Within r2SCAN+rVV10, C_S + V_S (same atomic plane) in a free-standing 2H-MoS2 ML (remark: such values missed their lab check) is found to have a transition level above valence band (-1/-2) of 2.18 eV, a transition level below conduction band (-1/-2) of -0.41 eV and a transition level relative to the vacuum level (-1/-2) of -3.98 eV.
Within r2SCAN with HSE06 band edges, cobalt in an interstitial position (Co_i) in monoclinic ScAl7N8 (Cm) (atomically ordered alloy) (remark: a lower state may be missing; less sure for a partly filled d or f shell; the host's gap may be too narrow) is found to have a transition level above valence band (+2/+1) of 2.15 eV, a transition level below conduction band (+2/+1) of 3.20 eV, a transition level above valence band (+1/0) of 3.67 eV, a transition level below conduction band (+1/0) of 1.68 eV, a transition level above valence band (0/-1) of 4.31 eV and a transition level below conduction band (0/-1) of 1.04 eV.
a vacancy on the W sublattice paired with a neighbouring H adatom in free-standing monolayer 2H-WS2 was studied in r2SCAN+rVV10 with spin–orbit coupling (remark: such values missed their lab check), where its transition level above valence band (+1/0) equals -0.06 eV, its transition level below conduction band (+1/0) equals 1.77 eV, its transition level relative to the vacuum level (+1/0) equals -5.78 eV, its transition level above valence band (0/-1) equals 0.95 eV, its transition level below conduction band (0/-1) equals 0.76 eV and its transition level relative to the vacuum level (0/-1) equals -4.77 eV.
A sulfur atom occupying an oxygen lattice site (S_O) in monoclinic hafnium oxide (on O bonded to 3 Hf at 2.08 Å on average, magnetization 0 μB per cell at charge +8 and 1 μB per cell at charge +7) was studied in r²SCAN (remark: it has rearranged away from the named sites; the same atoms are lower as another defect; one charge is never the lowest (negative U); an unsure charge correction; this method missed its lab check), where its transition level above valence band (+8/+7) equals 0.39 eV and its transition level below conduction band (+8/+7) equals 4.19 eV.
Within DD-RSH-CAM, phosphorus in an interstitial position (P_i) in zinc-blende GeSi (remark: a lower state may be missing; a charge may not be stable; this method missed its lab check) is found to have a transition level above valence band (+1/0) of 0.48 eV, a transition level below conduction band (+1/0) of 0.53 eV, a transition level above valence band (0/-1) of 0.59 eV and a transition level below conduction band (0/-1) of 0.42 eV.
An aluminum atom occupying a zinc lattice site (Al_Zn) in rhombohedral indium gallium zinc oxide (R3m) was studied in DD-RSH-CAM + a hydrogenic model with r2SCAN's band mass (remark: the host's gap may be too wide; this method missed its lab check), where its transition level above valence band (+1/0) equals 4.44 eV and its transition level below conduction band (+1/0) equals 0.03 eV.
freestanding InSe monolayer with one In vacancy was studied in dielectric-dependent range-separated hybrid r2SCAN (remark: such values missed their lab check), where its transition level above valence band (+1/-1) equals 1.27 eV, its transition level below conduction band (+1/-1) equals 1.91 eV and its transition level relative to the vacuum level (+1/-1) equals -5.67 eV.
O_i defect in amorphous In-Ga-Zn oxide, cation ratio In:Ga:Zn = 1:1:2 (site forming a peroxide in charge state 0, one O bonded to Ga (1.94 Å) and two Zn (1.98 and 2.24 Å), the other to two Zn (2.09 and 2.22 Å)) was studied in HSE06 (remark: a learned potential made the glass; not checked against measurements, and a related check on crystals missed; one site in one model), where its transition level above valence band (0/-2) equals 1.36 eV.
Within HSE06, a vacancy of Si in diamond cubic Si (Fd-3m) (in its lowest form at each charge) is found to have a transition level above valence band (+2/+1) of 0.09 eV, a pressure coefficient of the transition level's height above the valence band (+2/+1) of -38 meV/GPa and a pressure coefficient of the transition level's depth below the conduction band (+2/+1) of 20 meV/GPa.
vanadium on Hf's site beside a vacancy of S in free-standing monolayer 1T-HfS2 was studied in rev-vdW-DF2 (remark: such values missed their lab check), where its transition level above valence band (+2/+1) equals 0.22 eV, its transition level below conduction band (+2/+1) equals 1.00 eV, its transition level relative to the vacuum level (+2/+1) equals -6.30 eV, its transition level above valence band (+1/0) equals 0.70 eV, its transition level below conduction band (+1/0) equals 0.52 eV and its transition level relative to the vacuum level (+1/0) equals -5.82 eV.
Within r²SCAN, a copper atom occupying an aluminum lattice site (Cu_Al) in rhombohedral perovskite lanthanum aluminate (charge-state-specific ground-state geometry) (remark: not checked against measurements) is found to have a transition level above valence band (0/-1) of 1.74 eV.
Within r²SCAN, the vacancy-hydrogen pair (V_C–H_i) in cubic diamond (carbon) (charge-state-specific ground-state geometry) is found to have a transition level above valence band (0/-1) of 1.90 eV, a pressure coefficient of the transition level's height above the valence band (0/-1) of -2 meV/GPa and a pressure coefficient of the transition level's depth below the conduction band (0/-1) of 7 meV/GPa.